Calculated properties

formula & case & functional & remark & binding energy E$_b$ referenced to an isolated O atom, positive for a bound state, with the defect charge unchanged at -1 [eV] & E$_{bind}$ (isolated O atom reference, E$_F$ = E$_{VBM}$(Si), > 0 if bound) [eV] & dissociation energy to release a free O atom with the Fermi level at midgap of Si (positive if bound) [eV] & binding energy referenced to a single O atom in vacuum (n-type limit with E$_F$ at the Si CBM, positive for exothermic binding) [eV] \\
\hline
Si dangling bond (backed by two O and one Si) with added O near the interface of SiO2 on Si(110) & 1.4 Å into the amorphous SiO2 from interface 1 & HISS & one site in one model; the site was built around H, so may be tight; a lower structure may be missing; the passivant also bonds to other atoms; not checked against measurements & 8.73 & 6.04 & 7.45 & 8.22 \\